a single Ir adatom at a B step (with a triangular microfacet), with Zn in every second site of its edge, of Ir(111)
functional: DFT (PBEsol)
remark: the same calculation in r2SCAN+rVV10 missed its lab check on barriers; the adatom is metastable, as it's lower once it enters or rearranges the surface; the added element's arrangement is assumed
Ea for step descent by exchange (initial state at the upper step edge): 0.552 eV
Ehrlich–Schwoebel barrier for exchange (step-descent saddle energy minus terrace saddle energy): -0.162 eV